{"formula": "one HF molecule on free-standing monolayer h-BN with a divacancy", "case": "dissociated and chemisorbed", "xc": "HSE06-D3(BJ) on r²SCAN+rVV10 geometries", "remark": "bonds of the sheet break open; one such state, which may not be the lowest", "calculated E_LUMO − E_HOMO at Γ (70 sheet atoms per periodic cell) [eV]": 4.57}
{"formula": "isolated H2S molecule on defect-free, free-standing hexagonal bilayer SiO2", "case": "at the top of the permeation barrier", "xc": "HSE06-D3(BJ) on r²SCAN+rVV10 geometries", "calculated E_LUMO − E_HOMO at Γ (84 sheet atoms per periodic cell) [eV]": 5.41}
{"formula": "one Kr atom on free-standing monolayer h-BN with a triangular nine-atom hole (six B and three N) whose 9 rim atoms each carry one H", "case": "in its physisorption well", "xc": "HSE06-D3(BJ) on r²SCAN+rVV10 geometries", "calculated E_LUMO − E_HOMO at Γ (96 sheet atoms per periodic cell) [eV]": 5.28}
{"formula": "one HF molecule on free-standing monolayer 1H-WSe2 with two Se vacancies, one in each face and as close as they can be", "case": "dissociated and chemisorbed", "xc": "HSE06-D3(BJ) on r²SCAN+rVV10 geometries", "remark": "one such state, which may not be the lowest", "calculated E_LUMO − E_HOMO at Γ (79 sheet atoms per periodic cell) [eV]": 1.28}
{"formula": "one HF molecule on free-standing monolayer 1H-WS2 with two S vacancies, one in each face and as close as they can be", "case": "dissociated and chemisorbed", "xc": "HSE06-D3(BJ) on r²SCAN+rVV10 geometries", "remark": "one such state, which may not be the lowest", "calculated E_LUMO − E_HOMO at Γ (79 sheet atoms per periodic cell) [eV]": 1.23}
{"formula": "one H2 molecule on free-standing monolayer 1H-MoS2 with one Mo vacancy", "case": "physisorbed", "xc": "HSE06-D3(BJ) on r²SCAN+rVV10 geometries", "remark": "the molecule can also react with the sheet", "calculated E_LUMO − E_HOMO at Γ (80 sheet atoms per periodic cell) [eV]": 0.90}